Computed values

DFT (PBEsol) gives the B-doped coincidence interface between Ru(0001) and Ti(0001) (areal solute density 1/1.01 nm⁻², commensurate 16:13 surface cells, θ = 13.9°, ε(Ti) = 2.2%, 2.2%) (remark: not checked against measurements; an idealized interface, with no sites tried inside the Ti) a solute binding energy at the most stable site relative to an interstitial site in bulk Ru, negative if bound of -1.71 eV.
r2SCAN meta-GGA predicts that H at the Ru(0001)/TiN(111) coincidence interface with N-terminated TiN (most favourable interstitial site, a single solute atom per 1.01 nm², 16:13 in-plane cell ratio, misoriented by 13.9°, TiN strained 0.3%/0.3%) (remark: not checked against measurements; an idealized interface, with no sites tried inside the TiN) has a segregation energy from interstitial solution in bulk ruthenium (negative when the solute is bound) of 0.03 eV.